LDA gives MgCdHgS3 in Cm, No. 8 a formation energy of -0.79 eV per atom.
PBEsol+DMFT predicts that V2Co in I4/mcm has a largest lasting moment of a d shell in the paramagnet of 0.246 μB, a largest instantaneous moment of a d shell of 1.916 μB and a mass enhancement of the quasiparticles of 1.321.
AM05 predicts that V2In in I4/mmm has a density of states within about 0.2 eV of the Fermi level of 0.738 states/eV per atom and a mean Fermi velocity of 3.348 10⁵ m/s.
PBEsol predicts that HgZn2SeTe2 in P2 has a density of states within about 0.4 eV of the Fermi level of 0.051 states/eV per atom and a highest zone-centre vibration of the computed cell of 204.2 cm⁻¹.
SevenNet-l3i5 (machine-learned potential) predicts that RhCu2In in P4/mmm, No. 123 (ε_[001] = +2.4%, uniaxial) has a volume of 15.0 Å³ per atom.
HSE06+D3(BJ) predicts that ordered TiS1.5Se0.5 in P-3m1, No. 164 (constrained to the Hf2S3Se lattice) has a calculated band gap of 0.68 eV.
r²SCAN50 predicts that ordered Cs0.5K1.5AuP in Pm, No. 6 has a calculated band gap of 3.45 eV.
HSE06 gives ordered Mg0.25Zn0.75S0.5Te0.5 in C2, No. 5 a calculated band gap of 2.66 eV.